- InP (F-43m), In on P's site at the P core of the 90° Shockley partial, Burgers vector 1/6⟨112⟩, line along ⟨110⟩, glide plane (111), core structure: glide set, with the double-period reconstruction, one defect per 16.7 Å of line: r2SCAN meta-GGA dNN(In), bulk, q = +1 2.83 angstrom, Löwdin atomic charge on In in the bulk (q = +1) -0.04 e, m_Hirshfeld(In) in the bulk, q = +1 0.80 Bohr magnetons